At the r²SCAN+rVV10 level, α-SnS shows a relative Sn(s) contribution to the VB-edge states of 40 %.